r2SCAN+rVV10 gives the reaction La-O + NH3 → La-NH2 + H-O of one molecule with one La-O bond in glassy La₂Hf₂O₇ (at one 2.55 Å bond picked as typical, with the attacked La bonded to 8 O, and the leaving O to 1 Hf and 3 La at angles of 90°, 102° and 103° to the bond, at the transition state) (remark: a learned potential made the glass; other bonds change too; a higher saddle may lie on the way) a Bader charge of the attacked La of 2.14 e, a Bader charge of the leaving O of -1.36 e, a Bader charge of the molecule's N of -1.57 e and a Bader charge of the transferred H of 0.61 e.
r2SCAN+rVV10 predicts that the reaction La-O + H2 → La-H + H-O of one molecule with one La-O bond in glassy LaAlO₃ (at one 2.5 Å bond picked as typical, with the attacked La bonded to 8 O, and the leaving O to 1 Al and 3 La at angles of 92°, 98° and 104° to the bond, in the product) (remark: a learned potential made the glass; other bonds change too) has a Bader charge of the attacked La of 2.11 e, a Bader charge of the leaving O of -1.47 e, a Bader charge of the molecule's attacking H of -0.66 e and a Bader charge of the transferred H of 0.61 e.